{"compound": "Rb3 Sm2 Tb1 Te6", "space_group": "#12", "method": "HSE06", "remark": "4f levels left out", "computed smallest direct band-gap energy Eg,dir [eV]": 2.53, "computed Eg (with SOC) [eV]": 1.61, "computed smallest direct gap including spin–orbit coupling (SOC) [eV]": 2.42}
{"compound": "Br2 Cl2 In2 Pb1", "space_group": "#12", "method": "HSE06", "computed smallest direct band-gap energy Eg,dir [eV]": 2.41, "computed Eg (with SOC) [eV]": 2.06, "computed smallest direct gap including spin–orbit coupling (SOC) [eV]": 2.18}